compound & case & method & remark & ΔE$_{ads}$ for the molecularly adsorbed state (negative = stable) [eV] \\
\hline
native oxide of Co metal (wurtzite CoO(0001) model, 5.7 bridging OH groups per nm²) & MoO2Cl2 adsorbed on a full inhibitor layer of butanethiol (bound by BuSH + OH* → C4H9S* + H2O; 5.7 per nm²), 1.40 nm² cell & rev-vdW-DF2//r2SCAN+rVV10 & not checked against measurements; this method nearly closes the oxide's gap & -0.31 \\
hydrogen-terminated silicon (110) surface with one H atom on each topmost Si & MoOCl4 adsorbed, 1.25 nm² cell & optB88-vdW//r2SCAN+rVV10 & not checked against measurements; an electron probably moves on adsorption & -0.78 \\
F-terminated amorphous Al$_2$O$_3$ (7.2 F nm⁻²) & tricarbonyl(trimethylenemethane)ruthenium adsorbed on a full inhibitor layer of (dimethylamino)trimethylsilane (bound by SiMe3(NMe2) → SiMe3(NMe2)*; 0.9 per nm²), 1.11 nm² cell & ωB97M-V//r2SCAN+rVV10 & not checked against measurements; one patch of a glass that a learned potential made; the slab has a lower form & -0.94 \\
clean TiN(100) & H2 adsorbed on a full inhibitor layer of methanesulfonic acid (bound by MeSO3H → CH3SO3* + ½ H2; 5.6 per nm²), 1.78 nm² cell & rev-vdW-DF2//r2SCAN+rVV10 & r2SCAN+rVV10 missed its lab check on layers' densities and losses & -0.06 \\
a-HfO$_2$ (6.7 OH/nm²) & (cyclopentadienyl)tris(dimethylamido)hafnium adsorbed on a full inhibitor layer of 1-hexyne (bound by BuCCH + OH* → C6H9* + H2O; 5.0 per nm²), 1.19 nm² cell & r2SCAN+rVV10 & not checked against measurements; one patch of a glass that a learned potential made & -0.82 \\
bare iridium(111) & Mo(CO)6 adsorbed, 1.02 nm² cell & r2SCAN+rVV10 & - & -0.58 \\
a-SiO$_2$ (4.1 OH/nm²) & MoCl5 adsorbed on a full inhibitor layer of (dimethylamino)dimethyl(octyl)silane (bound by SiMe2(nOct)(NMe2) + H* → SiC10H23* + C2H7N; 2.8 per nm²), 1.45 nm² cell & optB88-vdW//r2SCAN+rVV10 & not checked against measurements; one patch of a glass that a learned potential made; the slab has a lower form & -1.14 \\
bare tungsten(110) & dichlorobis(cyclopentadienyl)hafnium adsorbed on a full inhibitor layer of butanethiol (bound by BuSH → C4H9S* + ½ H2; 6.1 per nm²), less one molecule per cell,, 1.48 nm² cell & rev-vdW-DF2//r2SCAN+rVV10 & not checked against measurements; the reference layer relaxed to a lower form & -0.56 \\
bare cubic-phase TaN(100) with a distortion & pentakis(dimethylamido)tantalum adsorbed on a full inhibitor layer of aniline (bound by aniline → C6H6N* + ½ H2; 3.9 per nm²), less one molecule per cell,, 1.54 nm² cell & r2SCAN+rVV10 & not checked against measurements; its electronic state is in doubt; the ideal slab's distortion is peculiar to this cell & -1.10 \\
amorphous Si3N4 with 4.3 NH2 and 4.3 NH per nm² & H2 adsorbed on a full inhibitor layer of butyltrihydroxysilane (bound by Si(nBu)(OH)3 + NH2* → SiC4H11O3* + NH3; 3.4 per nm²), 1.16 nm² cell & r2SCAN+rVV10 & this method missed its lab check on layers' densities and losses; one patch of a glass that a learned potential made; the slab has a lower form & -0.04 \\
bare Ru(0001) & tricarbonyl(trimethylenemethane)ruthenium adsorbed on a full inhibitor layer of (tert-butyl)(dimethylamino)dimethylsilane (bound by SiMe2(tBu)(NMe2) → SiC8H20N* + ½ H2; 1.9 per nm²), less one molecule per cell,, 1.57 nm² cell & optB88-vdW//r2SCAN+rVV10 & not checked against measurements & -2.54 \\
clean (010) surface of orthorhombic NiSi (Pnma, b < a and b < c) & bis(ethylcyclopentadienyl)ruthenium adsorbed on a full inhibitor layer of aniline (bound by aniline → C6H6N* + H*; 2.7 per nm²), 1.13 nm² cell & optB88-vdW//r2SCAN+rVV10 & not checked against measurements; the slab has a lower form & -1.23 \\
bare Cu(110) & MoCl5 adsorbed on a full inhibitor layer of aniline (bound by aniline → C6H6N* + ½ H2; 3.7 per nm²), less one molecule per cell,, 1.08 nm² cell & optB88-vdW//r2SCAN+rVV10 & not checked against measurements & -3.29 \\
amorphous MoO$_3$ with 4.1 OH/nm² (model of the native oxide on Mo) & MoCl5 adsorbed on a full inhibitor layer of (dimethylamino)trimethylsilane (bound by SiMe3(NMe2) + H* → SiC3H9* + C2H7N; 2.7 per nm²), 1.46 nm² cell & optB88-vdW//r2SCAN+rVV10 & not checked against measurements; a surface atom is drawn up, over an unknown barrier; one patch of a glass that a learned potential made & -0.86 \\
4H-SiC(0001) with each outermost Si atom capped by a single OH & (1-ethyl-1,4-cyclohexadiene)(ethylbenzene)ruthenium adsorbed, 0.98 nm² cell & optB88-vdW//r2SCAN+rVV10 & not checked against measurements; crowded by its periodic images; on the hexagonally stacked one of this polytype's two terraces & -1.14 \\
H-terminated Ge(100)-(2×1), one H per surface dimer atom & SiHCl3 adsorbed, 1.28 nm² cell & optB88-vdW//r2SCAN+rVV10 & not checked against measurements & -0.40 \\